Pt2KSe3 (R-3m), temperature: 300 by Boltzmann equation in PET-MAD, on a structure that the potential relaxed and DFT didn't => isotropic average of the lattice thermal conductivity κl at 300 K from MLP-based BTE calculations 2.25 W/(m·K), lattice contribution to the thermal conductivity at 300 K, maximum over all directions (Boltzmann transport, machine-learnt potential) 3.12 W/(m·K), lattice thermal conductivity along the least conductive direction at 300 K (BTE, machine-learned potential) 0.50 W/(m·K), κph anisotropy ratio (max/min, 300 K, MLFF + BTE) 6.22, average lattice thermal conductivity without isotope scattering at 300 K from the Boltzmann transport equation with a machine-learned interatomic potential 2.29 W/(m·K), mode-averaged relative phonon linewidth ⟨Γ/ω⟩ (MLFF + BTE, 300 K) 1.6 %
OsSbS (P2_1/c), temperature: 300 by Boltzmann equation in PET-MAD, on a structure that the potential relaxed and DFT didn't => isotropic average of the lattice thermal conductivity κl at 300 K from MLP-based BTE calculations 28.85 W/(m·K), lattice contribution to the thermal conductivity at 300 K, maximum over all directions (Boltzmann transport, machine-learnt potential) 30.18 W/(m·K), lattice thermal conductivity along the least conductive direction at 300 K (BTE, machine-learned potential) 27.77 W/(m·K), κph anisotropy ratio (max/min, 300 K, MLFF + BTE) 1.09, average lattice thermal conductivity without isotope scattering at 300 K from the Boltzmann transport equation with a machine-learned interatomic potential 29.43 W/(m·K), mode-averaged relative phonon linewidth ⟨Γ/ω⟩ (MLFF + BTE, 300 K) 0.3 %
BiAsO4 (I4_1/amd), temperature: 300 by Boltzmann equation in PET-MAD, on a structure that the potential relaxed and DFT didn't => isotropic average of the lattice thermal conductivity κl at 300 K from MLP-based BTE calculations 3.42 W/(m·K), lattice contribution to the thermal conductivity at 300 K, maximum over all directions (Boltzmann transport, machine-learnt potential) 5.40 W/(m·K), lattice thermal conductivity along the least conductive direction at 300 K (BTE, machine-learned potential) 2.43 W/(m·K), κph anisotropy ratio (max/min, 300 K, MLFF + BTE) 2.23, average lattice thermal conductivity without isotope scattering at 300 K from the Boltzmann transport equation with a machine-learned interatomic potential 3.42 W/(m·K), mode-averaged relative phonon linewidth ⟨Γ/ω⟩ (MLFF + BTE, 300 K) 2.8 %
LaNaSe2 (R-3m), temperature: 300 by Boltzmann equation in PET-MAD, on a structure that the potential relaxed and DFT didn't => isotropic average of the lattice thermal conductivity κl at 300 K from MLP-based BTE calculations 2.80 W/(m·K), lattice contribution to the thermal conductivity at 300 K, maximum over all directions (Boltzmann transport, machine-learnt potential) 3.59 W/(m·K), lattice thermal conductivity along the least conductive direction at 300 K (BTE, machine-learned potential) 1.23 W/(m·K), κph anisotropy ratio (max/min, 300 K, MLFF + BTE) 2.92, average lattice thermal conductivity without isotope scattering at 300 K from the Boltzmann transport equation with a machine-learned interatomic potential 2.84 W/(m·K), mode-averaged relative phonon linewidth ⟨Γ/ω⟩ (MLFF + BTE, 300 K) 2.2 %